DFT results

formula & symmetry & case & method & rough share of the projected density of states at the Fermi level (on Ti) [%] & rough share of the projected density of states at the Fermi level (on Si) [%] & rough share of the projected density of states at the Fermi level (on V) [%] \\
\hline
titanium disilicide & Fddd & randomly distributed substitutional V on Ti sites, 11.9 defects per 100 lattice sites, i.e. 36% of the Ti sublattice & r2SCAN on PBEsol geometries & 46 & 14 & 40 \\